Crystal, Space group, Theory, D(E) averaged from about 0.4 eV below to about 0.4 eV above E_F [states/eV per atom]
CuPd15Ag20, Cm, r²SCAN-L, 0.382